trigonal NaSrVF6 in P312 was studied in PBEsol+DMFT, where its max. long-lived d moment (PM state) equals 1.963 Bohr magnetons and its largest instantaneous d-shell moment m_inst equals 2.078 Bohr magnetons.